Simulation summary

Within DD-r²SCAN, As on Ge's site next to N on O's site in rutile GeO2 (space group P42/mnm) (in its lowest form at each charge) (remark: not checked against measurements) is found to have a lowest eigenvalue of the elastic dipole tensor in charge state 0 (positive for lattice expansion) of 0.2 eV, an intermediate eigenvalue of the elastic dipole tensor in charge state 0 (positive for lattice expansion) of 0.5 eV and a largest eigenvalue of the defect force-dipole tensor at charge 0 (positive when the defect expands the lattice) of 1.7 eV. A pair made of an arsenic-on-silicon substitution and a chlorine-on-carbon substitution in 4H-silicon carbide (space group P6_3mc, #186) (in its lowest form at each charge) was studied in DD-r²SCAN (remark: not checked against measurements), where its lowest eigenvalue of the elastic dipole tensor in charge state 0 (positive for lattice expansion) equals 20.9 eV, its intermediate eigenvalue of the elastic dipole tensor in charge state 0 (positive for lattice expansion) equals 25.8 eV and its largest eigenvalue of the defect force-dipole tensor at charge 0 (positive when the defect expands the lattice) equals 26.9 eV. Within DFT-HSE06, Ge on Y's site next to Hf on Y's site in cubic Y2O3 (space group Ia-3) (in its lowest form at each charge) (remark: the supercell may bias an open shell's anisotropy; not checked against measurements) is found to have a lowest principal value of the defect elastic dipole, q = -1, Fermi energy at the valence-band maximum (expansion positive) of -5.4 eV, an intermediate principal double-force moment of the defect (elastic dipole, positive = expansive), charge -1, Fermi level at the top of the valence band of 3.1 eV and a highest elastic dipole principal value for the defect with charge -1, Fermi level at the top of the valence band (expansion positive) of 4.8 eV. A pair made of a lanthanum-on-zirconium substitution and hydrogen in an interstitial position in zirconium orthosilicate (space group I4_1/amd, #141) (in its lowest form at each charge) was studied in HSEsol (remark: the pair may not be bound; not checked against measurements), where its lowest principal value of the defect elastic dipole, q = -2, Fermi energy at the valence-band maximum (expansion positive) equals 26.3 eV, its intermediate principal double-force moment of the defect (elastic dipole, positive = expansive), charge -2, Fermi level at the top of the valence band equals 29.5 eV and its highest elastic dipole principal value for the defect with charge -2, Fermi level at the top of the valence band (expansion positive) equals 33.1 eV.